MgS0.5Se0.4375Te0.0625–In0.4375Ga0.5625As0.8125P0.125Sb0.0625 heterointerface, pseudomorphic on InP(110) by HSE06 + spin-orbit coupling (remark: this method failed a lab check: barrier for electrons) -> E_c(In0.4375Ga0.5625As0.8125P0.125Sb0.0625) - E_c(MgS0.5Se0.4375Te0.0625) -0.973 eV
bilayer with phosphorene on top of PtSe2 by HSE06 with r2SCAN's spin-orbit shift -> computed band gap of PtSe2 1.741 eV, computed band gap of phosphorene 1.554 eV
1L phosphorene supported on HfTe2 by r2SCAN+rVV10 with HSE06 band edges (remark: this method failed a lab check: a barrier's change between two contacts, against spectra) -> n-type Schottky barrier height 0.95 eV, p-type Schottky barrier height 0.567 eV
In4Te3(010)/Li3TaO4(001) by r2SCAN+rVV10 -> work of separation W_sep 0.29 J m⁻², minimum atom–atom distance between film and substrate 2.23 angstrom, interface dipole potential step ΔV 1.23 eV